[r2SCAN] GeBiGaSe4 [I-4m2] (remark: doubtful: it includes the strain energy of another functional's geometry): formation energy from the elements = -0.20 eV atom⁻¹
[PBEsol] AlGaS3 [R32] (remark: without LO-TO splitting): ω_max(Γ) = 395 cm⁻¹
[PBEsol] IrCo2Ni [P3m1] (remark: doubtful: it includes the strain energy of another functional's geometry): formation energy from the elements = 0.08 eV atom⁻¹
[PBE+D3(BJ)] hexagonal In2SeS [P-6m2], +0.8% (0001) biaxial strain: mh* (harmonic average over directions) = 0.144 m_0, elastic strain energy = 0.630 meV per atom, mean in-plane stress (negative in compression) = 0.644 GPa
[GFN1-xTB (tight binding)] monoclinic W3VS2Se6 [Pm]: DOS within ~0.4 eV of EF = 0.435 states/eV per atom
[WC] orthorhombic Y2Re4GaGeC2 [Amm2]: DOS within ~0.2 eV of EF = 0.419 states/eV per atom
[SCAN] GaB5N6 [P-62m], -2.4% biaxial strain in the (11-20) plane: mh* (harmonic average over directions) = 0.971 m_0
[MACE-MPA-0 (machine-learned potential)] trigonal Rb2CuSbBr6 [P-3m1]: formation energy from the elements = -1.15 eV atom⁻¹
[r2SCAN] BiGaO3 [I4/mcm]: crystal density = 9.426 g/cm^3, mean nearest-neighbor separation = 2.061 Å, lattice constant a = 5.418 Å, c = 7.843 Å, ⟨d⟩ from the Ga site to its 6 NNs = 1.967 Å
[r2SCAN] hexagonal cobalt platinum nickel phosphide (Co2PtNiP2) [P-62m]: DOS within ~0.4 eV of EF = 0.479 states/eV per atom
[revTPSS] Ga2AlN2As [P3m1]: cell volume per atom = 14.4 A^3/atom
[r2SCAN] orthorhombic tin germanide (SnGe) [Pmna]: maximum first-shell bond length around tin = 2.822 Å
[PBE] hexagonal Ni2In [P63/mmc], at 12 GPa (remark: doubtful: the average over energy may be far from the value at the Fermi level itself, and can even change the other way): DOS within ~0.2 eV of EF = 0.603 states/eV per atom
[PBEsol] hexagonal sodium lithium sulfide (Na3LiS4) [P-6m2], uniaxially strained by -3% along [0001]: avg. transverse strain εT = 0.500 %
[PBEsol] tetragonal Ta-V-Ru compound TaVRu2 [P4/mmm], -1.5% (001) biaxial strain (remark: doubtful): elastic strain energy = 6.707 meV per atom
[PBEsol] PbHgSe2, sheet: me* = 0.05 m_0